Relaxed structures from a DFT study of a free-standing 1.19 nm thick (111) film of Au (Fm-3m); 5 atomic layers, with 6.8 F atoms/nm² adsorbed in an ordered layer on the top face

They can include metastable forms, forms that only their symmetry keeps from distorting, and reference structures, such as a clean host or a free molecule. Many lattices were held, and may come from another functional.

A film (10 Au and 1 F atoms), relaxed in PBEsol:
11
Lattice="4.3776 2.5274 0 -1.4592 2.5274 0 0 0 24.5" pbc="T T F"
Au 1.474 0.852 7.527
Au 2.933 3.378 7.538
Au -1.432 2.54 9.87
Au 1.479 2.539 9.869
Au 0.01 1.689 12.197
Au 2.935 1.694 12.179
Au 0.021 3.38 14.497
Au 2.932 3.376 14.512
Au 4.369 2.529 16.803
Au 1.539 2.577 16.79
F -0.155 3.275 18.394

A film (10 Au and 1 F atoms), relaxed in PBEsol:
11
Lattice="4.3776 2.5274 0 -1.4592 2.5274 0 0 0 24.5" pbc="T T F"
Au 1.47 0.854 7.589
Au 2.926 3.372 7.587
Au -1.437 2.536 9.918
Au 1.486 2.545 9.925
Au 0.022 1.696 12.224
Au 2.934 1.699 12.252
Au 0.001 3.367 14.548
Au 2.934 3.379 14.564
Au 1.431 2.509 16.857
Au 4.346 2.515 16.856
F 2.911 5.042 18.847

A film (10 Au and 1 F atoms), relaxed in PBEsol:
11
Lattice="4.3776 2.5274 0 -1.4592 2.5274 0 0 0 24.5" pbc="T T F"
Au -0.02 3.337 7.61
Au 2.9 3.338 7.596
Au 1.427 2.483 9.94
Au 2.884 5.005 9.942
Au -0.072 1.6 12.26
Au 1.37 4.134 12.262
Au -0.098 3.277 14.594
Au 2.799 3.297 14.561
Au 4.331 2.561 16.847
Au 1.277 2.557 16.891
F 2.835 2.348 18.452

A film (10 Au and 1 F atoms), relaxed in PBEsol:
11
Lattice="4.3776 2.5274 0 -1.4592 2.5274 0 0 0 24.5" pbc="T T F"
Au 1.487 0.871 7.544
Au 2.945 3.399 7.558
Au 0.01 0.027 9.891
Au 1.464 2.552 9.889
Au -0.029 1.681 12.212
Au 2.892 1.699 12.208
Au 0.008 3.332 14.513
Au 2.919 3.361 14.544
Au -1.326 2.353 16.849
Au 1.66 2.47 16.805
F 0.792 1.24 18.414

A film (10 Au and 1 F atoms), relaxed in r2SCAN:
11
Lattice="4.3776 2.5274 0 -1.4592 2.5274 0 0 0 24.5" pbc="T T F"
Au 1.482 0.872 7.422
Au 2.942 3.399 7.432
Au 0.009 0.021 9.826
Au 1.462 2.549 9.835
Au -0.019 1.68 12.203
Au 2.905 1.702 12.199
Au 0.005 3.335 14.553
Au 2.913 3.365 14.599
Au -1.32 2.338 16.949
Au 1.661 2.475 16.897
F 0.782 1.249 18.511

A film (10 Au and 1 F atoms), relaxed in PBEsol:
11
Lattice="4.3776 2.5274 0 -1.4592 2.5274 0 0 0 24.5" pbc="T T F"
Au 0.031 3.386 7.544
Au 2.949 3.386 7.532
Au -1.448 2.533 9.879
Au 1.473 2.534 9.873
Au -0.03 1.666 12.197
Au 1.417 4.186 12.189
Au -0.05 3.339 14.528
Au 2.853 3.331 14.488
Au -1.422 2.547 16.763
Au 1.388 2.485 16.822
F 1.653 4.323 18.362

A film (10 Au and 1 F atoms), relaxed in r2SCAN:
11
Lattice="4.3776 2.5274 0 -1.4592 2.5274 0 0 0 24.5" pbc="T T F"
Au 0.027 3.384 7.416
Au 2.944 3.383 7.412
Au -1.457 2.527 9.824
Au 1.464 2.529 9.807
Au -0.026 1.669 12.188
Au 1.416 4.186 12.181
Au 2.858 3.334 14.527
Au -0.049 3.34 14.585
Au 1.392 2.487 16.919
Au -1.414 2.552 16.855
F 1.66 4.327 18.462
